First-principles data

DFT (PBEsol) run on MgZnO2 (P3m1), -1% biaxial strain in the (10-10) plane finished: effective mass of electrons = 0.29 mₑ
GLLB-SC run on TiSn2S5Se (P3m1) finished: effective mass of electrons = 0.78 mₑ
optB86b-vdW run on 2H-WTe2 (P63/mmc) finished: effective mass of electrons = 0.42 mₑ
PBE+D4 run on indium(III) sulfide, atomically thin sheet finished: effective mass of electrons = 0.26 mₑ
DFT-LDA run on 3C-SiC (F-43m) finished: effective mass of electrons = 0.29 mₑ [measured: electron mass 0.31 m_e (zincblende)]
PBE+D3(BJ) run on ZrPtS4 (C2/m) finished: effective mass of electrons = 0.40 mₑ
GLLB-SC run on MgZnSc4O8 (F-43m), +2.4% uniaxial strain along [001], other dimensions held finished: effective mass of electrons = 0.55 mₑ
DFT (PBE) run on Rb2LiVS4 (Fddd), cell parameters taken from Cs2LiVS4 finished: effective mass of electrons = 1.99 mₑ